Calculated properties

wurtzite zinc oxide in No. 186, +2% [11$\bar{2}$0] uniaxial strain
functional: Tersoff (force field)
lowest ω$_{opt}$(Γ) (< 0 if imaginary): 142.0 cm-1

cubic diamond (carbon), biaxial ε$_{∥}$ = +0.75%, (111) plane
functional: PBE
lowest ω$_{opt}$(Γ) (< 0 if imaginary): 1266 cm-1
mean electronic dielectric constant ε$_{∞}$: 5.882
orientationally averaged refractive index in the long-wavelength limit: 2.425
n$_{e}$ − n$_{o}$: -0.019
observed: unstrained C (diamond, Fd-3m): electronic permittivity 5.5, refractive index 2.42 (visible light); unstrained C (graphite, P63/mmc): size of the birefringence 0.5 (single crystal)

cubic In$_{2}$Sn in No. 225
functional: PBEsol
lowest ω$_{opt}$(Γ) (< 0 if imaginary): 92.19 cm-1

trigonal Cd$_{3}$Mg$_{3}$S$_{5}$Se in No. 156
functional: PBEsol
lowest ω$_{opt}$(Γ) (< 0 if imaginary): 27.06 cm-1
mean electronic dielectric constant ε$_{∞}$: 5.201
orientationally averaged refractive index in the long-wavelength limit: 2.281

Ti3Mo3Al2C4 in P3m1
functional: SevenNet-l3i5 (machine-learned potential)
lowest ω$_{opt}$(Γ) (< 0 if imaginary): 48.61 cm-1

rhombohedral YSc$_{2}$In$_{2}$N$_{5}$ in No. 160
functional: PET-OMat-S (machine-learned potential)
lowest ω$_{opt}$(Γ) (< 0 if imaginary): 77.05 cm-1

SnZnTe$_{2}$, two-dimensional structure, in-plane strain: +3%, biaxial
functional: PBE
lowest ω$_{opt}$(Γ) (< 0 if imaginary): 21.54 cm-1

BC8 silicon, biaxial ε$_{∥}$ = +3%, (001) plane
functional: r2SCAN
lowest ω$_{opt}$(Γ) (< 0 if imaginary): 175.4 cm-1

KZn4SbO3 in P-6m2
functional: MACE-MPA-0 (machine-learned potential)
lowest ω$_{opt}$(Γ) (< 0 if imaginary): 39.00 cm-1

rhombohedral LaAl$_{3}$O$_{6}$ in No. 146
functional: MACE-MPA-0 (machine-learned potential)
lowest ω$_{opt}$(Γ) (< 0 if imaginary): 130.5 cm-1

SnPb2S3 in Immm
functional: PBEsol
lowest ω$_{opt}$(Γ) (< 0 if imaginary): -51.00 cm-1

monoclinic RbGeBrI$_{2}$ in No. 8
functional: MACE-MPA-0 (machine-learned potential)
lowest ω$_{opt}$(Γ) (< 0 if imaginary): 18.07 cm-1

rhombohedral Tl$_{2}$Al$_{2}$SO$_{3}$ in No. 166
functional: SevenNet-0 (machine-learned potential)
lowest ω$_{opt}$(Γ) (< 0 if imaginary): -151.2 cm-1

CuPt-ordered GaAlAs2 in R3m, at 0.5 GPa
functional: PBEsol
lowest ω$_{opt}$(Γ) (< 0 if imaginary): 62.28 cm-1

tetragonal Zn$_{4}$SnSiO$_{8}$ in No. 82, biaxial ε$_{∥}$ = -1.5%, (110) plane
functional: PBEsol
lowest ω$_{opt}$(Γ) (< 0 if imaginary): 73.80 cm-1

cubic CoGaAl in No. 216
functional: SevenNet-l3i5 (machine-learned potential)
lowest ω$_{opt}$(Γ) (< 0 if imaginary): 189.7 cm-1